Calculated properties

Compound & Space group & Theory & Alloy formation enthalpy from the Imm2 parent compounds Ge$_3$Si$_2$ and Sn$_3$Si$_2$ [meV/atom] \\
\hline
ordered Sn$_{0.3}$Ge$_{0.3}$Si$_{0.4}$ & Imm2 & r²SCAN & 26.92 \\